Simulation summary

Ca₃Au₄Si₂ (C2/m, #12) was studied in DFT (r2SCAN), where its electric field gradient asymmetry η at the silicon nucleus equals 0.12.

Sc₂FePt₃Si₄ (P4̄m2, #115) was studied in DFT (r2SCAN), where its Néel temperature equals 273 K and its slowest spin-wave velocity vsw equals 38 km/s.

Sc4CoCu2 (Cmmm) was studied in DFT (r2SCAN), where its mean spins by Hirshfeld partitioning (Co) equals 1.05 μB.

Within r²SCAN+rVV10, Ba3Pt2Sb3 (Cmcm) is found to have an electric field gradient Vzz at Pt of 9.75 ×10²¹ V/m² and an electric field gradient asymmetry η at the platinum nucleus of 0.19.

La₆IO₁₂ (R3̄, #148) was studied in hybrid DFT (HSE06), where its computed minimum vertical gap between the valence and conduction bands equals 1.31 eV and its bandgap calculated with spin–orbit coupling (SOC) equals 1.28 eV.

The 193Ir Mössbauer spectrum of K₂Ir(IO₃)₆ (R3̄, #148) was studied in DFT (r2SCAN), where its quadrupole splitting (QS) at the Ir site equals 5.40 mm/s, its electric field gradient Vzz at Ir equals 35.0 ×10²¹ V/m² and its electric field gradient asymmetry η at the iridium nucleus equals 0.00.

The 197Au Mössbauer spectrum of ZrAuAl (Pnma) was studied in DFT (r2SCAN), where its quadrupole splitting (QS) at the Au site equals 1.35 mm/s, its electric field gradient Vzz at Au equals 12.6 ×10²¹ V/m² and its electric field gradient asymmetry η at the gold nucleus equals 0.27.

Zr₃WFe₈ (R3m, #160) was studied in r²SCAN + spin-orbit coupling, where its W orbital moment for magnetization along the c axis equals -0.172 μB and its tungsten orbital moment m_orb for S ∥ a equals -0.200 μB.

AuRu(PO₄)₂ (P1̄, #2) was studied in DFT (r2SCAN), where its electric field gradient Vzz at Au equals -19.9 ×10²¹ V/m², its electric field gradient asymmetry η at the gold nucleus equals 0.55, its size of the Au NMR quadrupolar coupling CQ equals 263 MHz and its highest NQR transition frequency for Au equals 138 MHz.

Holes in gypsum (CaSO₄·2H₂O) was studied in HSE06 + spin-orbit coupling (remark: The holes are so heavy that they may hop rather than move in bands, which the calculation assumes), where its Seebeck coefficient α for a doping density of 1e+18/cm³ at 600 K equals 874 μV/K, its Seebeck coefficient α for a doping density of 1e+19/cm³ at 600 K equals 676 μV/K, its Seebeck coefficient α for a doping density of 1e+20/cm³ at 600 K equals 477 μV/K and its Seebeck coefficient α for a doping density of 1e+21/cm³ at 600 K equals 279 μV/K.

Holes in BaAl₄O₇ (Pnma, #62) was studied in HSE06 + spin-orbit coupling (remark: The holes are so heavy that they may hop rather than move in bands, which the calculation assumes), where its maximum S²σ/τ at room temperature equals 8.7 ×10¹⁰ W/(m K² s).

Within r²SCAN+rVV10, the 189Os Mössbauer spectrum of OsNF3 (Cmcm) is found to have an Os quadrupole coupling constant of 17.48 mm/s, an electric field gradient Vzz at Os of 24.5 ×10²¹ V/m² and an electric field gradient asymmetry η at the osmium nucleus of 0.04.

La on Ba's site in BaLu2O4 (Pnma) (in the growth that favours it most) was studied in r²SCAN with HSE06 band edges (remark: further charges may be stable), where its formation energy with the Fermi level at midgap equals -1.09 eV.

SnGe₄Te₄Se (R3m, #160) was studied in r²SCAN + spin-orbit coupling (remark: The undoped crystal's own electrons and holes change the coefficient by 10 μV/K or more up to 10¹⁸ per cm³ at 600 K and up to 10¹⁹ at 900 K, and the second set's often at heavier doping and lower temperature too. Those values hang on the gap, and on giving electrons and holes the same relaxation time. r2SCAN usually makes a gap too narrow. HSE06 gives these bands a gap of 0.61 eV), where its thermoelectric power of the undoped crystal at 600 K equals -17 μV/K and its thermoelectric power of the undoped crystal at 900 K equals -8 μV/K.

The 193Ir Mössbauer spectrum of ScIrGa (Pnma, #62) was studied in DFT (r2SCAN), where its quadrupole splitting (QS) at the Ir site equals 4.35 mm/s, its electric field gradient Vzz at Ir equals 26.8 ×10²¹ V/m² and its electric field gradient asymmetry η at the iridium nucleus equals 0.57.

VAgSb (P4/nmm, #129) was studied in r²SCAN + spin-orbit coupling, where its Sb orbital moment for magnetization along the c axis equals -0.007 μB, its vanadium orbital moment m_orb for S ∥ a equals -0.010 μB and its antimony orbital moment m_orb for S ∥ a equals -0.003 μB.

Within r²SCAN+rVV10 with HSE06 band edges, Nb on Te's site in Te2SO7 (Pmn21) (in the growth that favours it most) (remark: further charges may be stable) is found to have a ΔEf(q = +1) with the Fermi energy at the VBM of -1.64 eV, a ΔEf(q = 0) with the Fermi energy at the VBM of 1.63 eV, a ΔEf(q = -1) with the Fermi energy at the VBM of 4.46 eV, a ΔEf(q = -2) with the Fermi energy at the VBM of 7.94 eV and a ΔEf(q = -3) with the Fermi energy at the VBM of 11.30 eV.

Al₅As₃S₃ (Pmm2, #25) was studied in DFT (r2SCAN), where its Al a-axis RMS displacement at 298 K equals 0.095 Å, its √⟨u_b²⟩ of Al at 298 K equals 0.093 Å, its Al c-axis RMS displacement at 298 K equals 0.098 Å, its As a-axis RMS displacement at 298 K equals 0.088 Å, its √⟨u_b²⟩ of As at 298 K equals 0.088 Å and its As c-axis RMS displacement at 298 K equals 0.090 Å.

Within r²SCAN + spin-orbit coupling, indium monosulfide (InS) (P6̄m2, #187) is found to have a relaxation-time-normalized electrical conductivity of the undoped crystal at 600 K of 2.2e-05 ×10¹⁸ per Ω m s.

Within r²SCAN with hybrid band edges, the GaN–a-Al₀.₇Si₀.₃O₁.₂N₀.₃ interface (remark: a learned potential made the glass; this method missed its lab check) is found to have a hole barrier height of 0.717 eV.

Holes in BiAlTeO₆ (P3̄1c, #163) was studied in r²SCAN + spin-orbit coupling, where its maximum S²σ/τ at room temperature equals 9.9 ×10¹⁰ W/(m K² s).

Sn-terminated 211 MAX-structured Ti₂SnC (0001) covered by Bi (0001) was studied in r²SCAN+rVV10, where its adhesion work (no more than twice the surface energy of the metal) equals 0.47 J m-2.

The point defect V_{Si} in Ga₂SiS (I4̄2d, #122) (in the growth regime where the defect forms most readily) was studied in r²SCAN with HSE06 band edges (remark: further charges may be stable), where its ΔEf(q = -3) with the Fermi energy at the VBM equals 6.11 eV and its ΔEf(q = -4) with the Fermi energy at the VBM equals 8.11 eV.

Ti₃AuC (P2₁/m, #11) was studied in DFT (r2SCAN), where its electric field gradient Vzz at Au equals -17.1 ×10²¹ V/m², its electric field gradient asymmetry η at the gold nucleus equals 0.49, its size of the Au NMR quadrupolar coupling CQ equals 227 MHz and its highest NQR transition frequency for Au equals 118 MHz.